DFT results

gaseous AlEt2, name: diethylaluminium; PBE0-D3(BJ)//ωB97X-D3(BJ) (remark: not checked against measurements); VIE 6.87 eV; vertical electron affinity 0.59 eV; electron affinity (adiabatic) 0.87 eV; negative-ion vertical detachment energy 1.08 eV
gaseous BH(NMe3), name: hydrido(trimethylamine)boron; CCSD(T)//ωB97X-D3(BJ) (remark: not checked against measurements; a ground state's spin is unsure); VIE 6.18 eV; adiabatic ionisation energy 5.73 eV
gaseous TiFCl2, name: dichlorofluorotitanium; B2GP-PLYP-D3(BJ)//ωB97X-D3(BJ); VIE 9.22 eV
gaseous WCl5(OH), name: pentachloro(hydroxo)tungsten; B2GP-PLYP-D3(BJ)//ωB97X-D3(BJ) (remark: not checked against measurements); VIE 10.91 eV; adiabatic ionisation energy 9.86 eV; vertical electron affinity 3.48 eV; electron affinity (adiabatic) 3.75 eV; negative-ion vertical detachment energy 3.88 eV
gaseous HfClBr2, name: dibromochlorohafnium; PBE0-D3(BJ)//ωB97X-D3(BJ) (remark: not checked against measurements); VIE 7.88 eV; adiabatic ionisation energy 7.61 eV; vertical electron affinity 1.21 eV; electron affinity (adiabatic) 1.22 eV; negative-ion vertical detachment energy 1.34 eV
gaseous Fe(C2Me2)(CO)3, name: (2-butyne)tricarbonyliron; ωB97M-V//ωB97X-D3(BJ) (remark: not checked against measurements; the double hybrid and the other functionals disagree); VIE 7.97 eV; vertical electron affinity 1.02 eV; electron affinity (adiabatic) 1.37 eV; negative-ion vertical detachment energy 1.67 eV
gaseous SiH(NH2)3, name: triaminosilane; r2SCAN-D4//ωB97X-D3(BJ) (remark: not checked against measurements); VIE 8.73 eV; adiabatic ionisation energy 8.33 eV
gaseous AlMe2(SiMe3), name: dimethyl(trimethylsilyl)aluminium; B2GP-PLYP-D3(BJ)//ωB97X-D3(BJ) (remark: not checked against measurements); VIE 8.22 eV; adiabatic ionisation energy 7.41 eV; electron affinity (adiabatic) 0.24 eV; negative-ion vertical detachment energy 0.91 eV